DFT results

Task: estimate the DFT-LDA result for Ag$_{6}$Ni$_{2}$RhAu$_{3}$ (Cmmm, no. 65) (remark: doubtful: it includes the strain energy of another functional's geometry).
Answer: alloy formation enthalpy from the P4/mmm parent compounds Ag$_{2}$NiAu and Ag$_{2}$RhAu 7.497 meV per atom